First-principles data

Calculations on the band of the Ge-O stretch of O bonded to Ge and Hf (mixed with the Hf-O stretch of O bonded to Ge and Hf; one mode per cell) at the reacting site after the step Ge-O-H* + HfCl4 → Ge-O-HfCl3* + HCl (earlier: GeCl4 binds at O-H and loses Cl as HCl, then H2O replaces the grafted group's Cl with OH, releasing HCl (three times)) on OH-terminated α-cristobalite SiO2(101) with 4.9 single Si-OH groups per nm² (1.6 nm² cell) with rev-vdW-DF2 (remark: the product may have lower forms) yield a mean bond distance of the stretching bonds of 1.757 Å.